Computed values

Formula	Space group	Case	Theory	Remark	Formation energy E_f [eV]
BAs	I-4m2	neutral O interstitial, under -0.8% of biaxial strain in the (001) plane, 32-atom cell, B-rich	DFT-PBEsol	doubtful: it includes the strain energy of another functional's geometry	-0.4